Within GGA-PBEsol, LuIn$_{2}$Si [P4/mmm] is found to have a V/N of 21.0 Å³ per atom.

Within HSE06@PBE, a 2D sheet of GaSe is found to have a calculated E$_{gap}$ of 3.01 eV.

Within GGA-PBE, LaSi$_{2}$ [P6/mmm] is found to have a formation energy per atom of -0.63 eV atom⁻¹. In the lab, LaSi2 (I41/amd) shows a formation enthalpy of -183 kJ/mol (298 K).

Au2ZnSiS4 [I-42m] (at 4 GPa) was studied in PBE0@PBE, where its calculated minimum direct band gap equals 2.140 eV.

MgPbO$_{2}$ [P4mm] was studied in vdW-DF-cx (remark: doubtful: it relaxed to a cell whose proportions differ from the given one's by over 8%), where its calculated minimum direct band gap equals 2.178 eV.

Within GGA-PBEsol, Mg3SeTe2 [Imm2] (-1.5% uniaxial strain along [100]) is found to have a unit cell dimension a of 4.374 Å, a lattice parameter b of 13.32 Å, a unit-cell parameter c of 6.312 Å, a calculated density of 3.677 g/cm3, a mean nearest-neighbor separation of 2.644 Å and a minimum distance from Mg to its nearest neighbors of 2.576 Å.

Hf$_{3}$Co$_{2}$Si$_{3}$ [Cmcm] (+2% (001) biaxial strain, out-of-plane dimension fixed) was studied in GGA-PBE (remark: doubtful), where its strain energy per atom equals 14.87 meV per atom.

TiSi [Cmmm] (+2.4% biaxial strain in the (100) plane) was studied in GGA-PBE, where its N(E) within ~0.2 eV of E$_{F}$ equals 0.582 states/eV per atom, its strain energy per atom equals 10.13 meV per atom and its average in-plane stress (tensile positive) equals 4.404 GPa.

GeSi7 [Amm2] (+0.5% biaxial strain in the (100) plane) was studied in DFT-LDA, where its m$_{e}$* equals 0.32 m0.

Ba$_{2}$TiSnO$_{6}$ [P4/mmm] was studied in GGA-PBEsol, where its m$_{e}$* equals 0.39 m0.

ordered W$_{0.5}$Mo$_{0.5}$SSe [P-6m2] (+3% (0001) biaxial strain, out-of-plane dimension fixed) was studied in PBE+D3(BJ), where its lowest zone-center optical phonon frequency (negative if imaginary) equals 27.10 cm-1.

ordered AgLiTa$_{1.5}$Nb$_{0.5}$O$_{6}$ [R3] (+0.8% isotropic strain within the (0001) plane) was studied in GGA-PBE, where its calculated minimum direct band gap equals 2.083 eV.

Cs$_{3}$ZnCl$_{5}$ [I4/mcm] (-3% uniaxial strain parallel to [110]) was studied in GGA-PBE, where its m$_{e}$* equals 0.43 m0.

rutile MgF$_{2}$ (-0.8% uniaxial strain parallel to [110]) was studied in r²SCAN, where its m$_{e}$* equals 0.53 m0.

HfTaCN [P3m1] (P3m1 order with 62% unlike pairs) was studied in PET-OMAD-S (machine-learned potential), where its formation energy per atom equals -0.86 eV atom⁻¹.

Within GGA-PBEsol, ordered Ta$_{0.5}$Nb$_{0.5}$P [Pmm2] (-0.5% uniaxial strain parallel to [100]) is found to have a V/N of 15.5 Å³ per atom.